crystal	case	functional	remark	reaction energy of the ligand uptake step [eV]
GaF3(01-12) at its fivefold site	reaction Ga(C2H5)2* + F* + C2H6(g) → Ga(C2H5)3* + HF(g) at a top Ga atom (originally bonded to 5 F), 2.01 nm² cell	r2SCAN+rVV10	not checked against measurements; a state may be metastable	1.97
(100)-oriented HfF4 surface	reaction Hf(OH)3* + F* + H2O(g) → Hf(OH)4* + HF(g) at a top Hf atom (originally bonded to 6 F), periodic surface cell, 1.52 nm² in area	HSE06-D3(BJ)//r2SCAN+rVV10	not checked against measurements	0.38
clean α-Al2O3(0001)	reaction AlCl3* + CH3CN(g) → AlCl3(CH3CN)* at a top Al atom (originally bonded to 3 O), periodic surface cell, 1.37 nm² in area	HSE06-D3(BJ)//r2SCAN+rVV10	not checked against measurements; a state may be metastable	1.39